Simulation summary

wurtzite GaN (space group P63mc), Si on Ga's site next to a vacancy of Ga, charge 0, spin 1, about C1 symmetry, nucleus: Ga with 4 N at 1.92 to 1.95 Å, 1.92 Å from the atom with the most spin
functional: PBEsol on HSE06 geometries
remark: the ground state is unsure; the isotropic part lacks core polarization
isotropic hf interaction constant a of ⁶⁹Ga: -41.8 MHz
⁶⁹Ga anisotropic hyperfine parameter b (A∥ = a + 2b): 0.76 MHz